{"formula": "Sr2HgWO6", "sg": "No. 14", "xc": "r2SCAN's bands and phonons, by Fröhlich's formula", "larger of the electron and hole Fröhlich coupling constants, using r2SCAN phonons": 2.6}